DFT results

crystal & space group & system & method & remark & result \\
\hline
Mg$_3$Ag$_3$Zn$_2$ & Immm & (010) surface, 11.2 Å film & HSE & doubtful & electronic density of states near the Fermi level (within about 0.2 eV) 0.222 states/eV per atom \\
MoPtPd & - & (110) thin film, about 11 Å thick (on the ordered crystal's own axes), with Ni for the outermost Pd & GGA-PBEsol & - & electronic density of states near the Fermi level (within about 0.2 eV) 0.920 states/eV per atom \\
Sr$_2$Ni$_3$ & Immm & (100) surface, 6.3 Å film & r²SCAN & - & electronic density of states near the Fermi level (within about 0.2 eV) 1.023 states/eV per atom \\
Fe$_3$Al$_2$ & Fdd2 & - & GGA-PBEsol & - & electronic density of states near the Fermi level (within about 0.2 eV) 0.776 states/eV per atom; DOS spin polarization near E$_F$ -36.68 %; maximum local spin moment 2.085 Bohr magnetons \\
Zr2In & P63/mmc & (11-20) surface, 10.0 Å film & vdW-DF3-opt1 & - & electronic density of states near the Fermi level (within about 0.2 eV) 1.226 states/eV per atom \\
μ-Nb$_6$Ni$_7$ & - & (10$\bar{1}$1) surface, 4.1 Å film & r²SCAN & - & electronic density of states near the Fermi level (within about 0.2 eV) 1.209 states/eV per atom \\
Ti$_6$SnSb$_2$ & - & (10$\bar{1}$0) thin film, about 12 Å thick (on the ordered crystal's own axes) & LDA & - & electronic density of states near the Fermi level (within about 0.2 eV) 1.254 states/eV per atom \\
AgInSn & R3m & (11-20) surface, 8.4 Å film & GGA-PBEsol & - & electronic density of states near the Fermi level (within about 0.2 eV) 0.458 states/eV per atom \\
TiAg & - & (101) film, about 14 Å thick & BLYP & - & electronic density of states near the Fermi level (within about 0.2 eV) 0.775 states/eV per atom \\
Ca$_5$Ag & P4/mmm & (110) surface, 8.0 Å film & GGA-PBEsol & - & electronic density of states near the Fermi level (within about 0.2 eV) 1.139 states/eV per atom \\
Cu2MoBr6 & R-3 & - & rVV10 & - & electronic density of states near the Fermi level (within about 0.2 eV) 0.530 states/eV per atom; DOS spin polarization near E$_F$ 97.86 %; G$_{Hill}$ 8.11 GPa; Young's modulus (Voigt–Reuss–Hill average) 21.80 GPa; second-order elastic constant C$_{11}$ 44.84 GPa; second-order elastic constant C$_{12}$ 26.55 GPa \\
FePt5 & P-62m & - & v2-sregTM & - & electronic density of states near the Fermi level (within about 0.2 eV) 0.886 states/eV per atom; DOS spin polarization near E$_F$ -16.92 %; maximum local spin moment 3.317 Bohr magnetons \\
MgRh2Ni & I-4m2 & - & r²SCAN & - & electronic density of states near the Fermi level (within about 0.2 eV) 1.007 states/eV per atom; average Fermi velocity 2.156 10⁵ m/s \\
HfRhPtIn & I$\bar{4}$m2 & - & GGA-PBEsol & - & electronic density of states near the Fermi level (within about 0.2 eV) 0.324 states/eV per atom; average Fermi velocity 2.929 10⁵ m/s; G$_{Hill}$ 66.24 GPa; Young's modulus (Voigt–Reuss–Hill average) 178.3 GPa; second-order elastic constant C$_{11}$ 232.6 GPa; second-order elastic constant C$_{12}$ 160.1 GPa \\
CrPdP & - & (10$\bar{1}$0) thin film, about 11 Å thick & GGA-PBEsol & - & electronic density of states near the Fermi level (within about 0.2 eV) 0.439 states/eV per atom; DOS spin polarization near E$_F$ 52.84 %; maximum local spin moment 3.171 Bohr magnetons \\
CdSnBi$_2$ & I$\bar{4}$2d & (110) surface, 9.5 Å film & r2SCAN+SOC & - & electronic density of states near the Fermi level (within about 0.2 eV) 0.122 states/eV per atom \\